Simulation summary

With r2SCAN, we obtain for UPt (001) in Cmcm (4.0 Å film) (remark: doubtful) a work function of 3.71 eV.
With r2SCAN+SOC, we obtain for a Sn-on-Ga substitution (Sn_Ga) in Zr4ZnGa in I422 (1 in 4) a DOS near E_F (about ±0.4 eV) of 1.127 states/eV per atom.
Calculations on HfCoNiGa (110) in F-43m (8.5 Å film) with PBEsol+DMFT yield a maximum PM-phase persistent d-shell moment of 0.475 μ_B, a largest instantaneous d-electron local moment of 1.495 μ_B and a quasiparticle mass enhancement factor m*/m_b of 1.507.
Calculations on a neutral C vacancy (V_C) in TiCrC2 in P6_3/mmc (32-atom cell, from the pure elements) with PBEsol yield a defect formation energy of 0.87 eV.